Simulation summary

Q: What does r2SCAN+rVV10 give for polar orthorhombic (Pca21) Hf0.5Zr0.5O2 with Y on 12.5% of the cation sites and compensating vacancies on 3.12% of the O sites ((001) film at -2% biaxial strain, one quasi-random Hf14Zr14Y4O62 cell)?
A: The mean atomic charge of Hf from Bader analysis is 2.71 e.